DFT results

formula & system & theory & remark & intrinsic coercive field from max. dE/dP along the path, forward switching [MV/cm] & backward-switching intrinsic E$_{c}$, from the steepest gradient of the energy–polarization path [MV/cm] \\
\hline
polar orthorhombic (Pca21) Hf$_{0.5}$Zr$_{0.5}$O$_{2}$ with Be on 6.25% of the cation sites and compensating vacancies on 3.12% of the O sites & stress-free, single Hf$_{15}$Zr$_{15}$Be$_{2}$O$_{62}$ special quasirandom structure, collective polarization reversal through the Pbcm intermediate with oxygen crossing the cation planes & PBEsol & the same calculation in r2SCAN+rVV10 missed its lab check; real films switch at far lower fields & 20.9 & 22.1 \\
Pca21-phase ZrO$_{2}$ doped with 3.12% La and 3.12% Gd (cation-site basis) and containing 1.56% compensating O vacancies (O-site basis) & stress-free, single Zr$_{30}$LaGdO$_{63}$ special quasirandom structure, collective polarization reversal through the Pbcm intermediate with oxygen crossing the cation planes & LDA & the same calculation in r2SCAN+rVV10 missed its lab check; real films switch at far lower fields & 14.8 & 15.3 \\
polar orthorhombic (Pca21) Hf$_{0.5}$Zr$_{0.5}$O$_{2}$ with La on 6.25% of the cation sites and compensating vacancies on 1.56% of the O sites & (111) thin film, in-plane biaxial strain +1%, one Hf$_{15}$Zr$_{15}$La$_{2}$O$_{63}$ quasirandom supercell, homogeneous ferroelectric switching along the Pbcm path in which O²⁻ penetrates the cation planes & PBEsol & the same calculation in r2SCAN+rVV10 missed its lab check; real films switch at far lower fields & 17.6 & 16.5 \\
ZnO in the wurtzite structure & ε = -1% (biaxial), (0001) film, collective wurtzite-to-wurtzite inversion via the layered-hexagonal geometry & r2SCAN & the same calculation in r2SCAN+rVV10 missed its lab check; real films switch at far lower fields & 34.1 & 34.1 \\
yttrium-doped wurtzite Al$_{0.75}$Sc$_{0.25}$N (4.17% of cation sites) & zero external stress, single Al$_{34}$Sc$_{12}$Y$_{2}$N$_{48}$ SQS cell, concerted ferroelectric switching via layered hexagonal geometry & LDA & the same calculation in r2SCAN+rVV10 missed its lab check; real films switch at far lower fields & 13.4 & 12.7 \\
wurtzite GaN with 16.7% Sc on the cation sublattice, the Sc atoms occupying only every other basal plane & homogeneous ferroelectric switching via the layered hexagonal (h-BN-like) state, Ga$_{40}$Sc$_{8}$N$_{48}$ supercell, zero external stress & r2SCAN & the same calculation in r2SCAN+rVV10 missed its lab check; real films switch at far lower fields & 34.4 & 34.4 \\
polar orthorhombic (Pca21) ZrO$_{2}$ with Sr on 3.12% of the cation sites and compensating vacancies on 1.56% of the O sites & (001) thin film, in-plane biaxial strain +2%, one Zr$_{31}$SrO$_{63}$ quasirandom supercell, homogeneous ferroelectric switching along the Pbcm path in which O²⁻ penetrates the cation planes & PBEsol & the same calculation in r2SCAN+rVV10 missed its lab check; real films switch at far lower fields & 14.4 & 14.3 \\
polar orthorhombic (Pca21) Hf0.5Zr0.5O2 with La on 12.5% of the cation sites, Ti on 6.25% of the cation sites and compensating vacancies on 3.12% of the O sites & stress-free, one quasi-random Hf13Zr13La4Ti2O62 cell, uniform polarization reversal with oxygen crossing the cation planes, through Pbcm & PBEsol & the same calculation in r2SCAN+rVV10 missed its lab check; includes an atom's hop to another site; real films switch at far lower fields & 21.0 & 37.8 \\
polar orthorhombic (Pca21) HfO$_{2}$ with Sr on 3.12% of the cation sites and compensating vacancies on 1.56% of the O sites & (111) film, -2% biaxial strain, Hf$_{31}$SrO$_{63}$ SQS cell, homogeneous polarization switching via the tetragonal phase & LDA & the same calculation in r2SCAN+rVV10 missed its lab check; the tetragonal structure is distorted; real films switch at far lower fields & 16.9 & 8.8 \\
polar orthorhombic HfO$_{2}$ (space group Pca2₁) & (001) film, biaxial strain ε = -2%, uniform switching, tetragonal pathway & r2SCAN+rVV10 & this method missed its lab check; real films switch at far lower fields & 20.9 & 21.0 \\
O-deficient orthorhombic Pca2_1 ZrO$_{2}$ with uncompensated vacancies on 1.56% of the O sites & Zr$_{32}$O$_{63}$ cell, zero applied stress, homogeneous P reversal with polar → spacer and spacer → polar layer transformation & PBEsol & the same calculation in r2SCAN+rVV10 missed its lab check; real films switch at far lower fields & 11.6 & 9.0 \\
polar orthorhombic (Pca21) Hf0.5Zr0.5O2 with Ce on 6.25% of the cation sites & (111) film at +3% biaxial strain, one quasi-random Hf15Zr15Ce2O64 cell, uniform polarization reversal with the polar and spacer layers swapping roles & r2SCAN+rVV10 & this method missed its lab check; real films switch at far lower fields & 10.8 & 11.0 \\